Simulation summary

a mean-field microkinetic model on rev-vdW-DF2 (worse than guessing on published processes) predicts that thermal atomic layer deposition of ruthenium on Ru(10-11) from sequential pulses of ruthenocene, O2 and H2 (doses: 10 Pa for 2 s then 100 Pa for 10 s then 100 Pa for 10 s, with 5 s purges) (remark: this model missed its lab check; the model has no sink for the precursor's carbon, so any that stays limits growth; self-limited growth) has a net growth per cycle (GPC) of Ru at 200 °C of 1.0 atoms/nm², a net growth per cycle (GPC) of Ru at 300 °C of 1.8 atoms/nm² and a net growth per cycle (GPC) of Ru at 400 °C of 1.9 atoms/nm².